formula, symmetry, theory, cell volume per atom [Å³ per atom]
Cu2InGaO4, C2/m, DFT (LDA), 12.1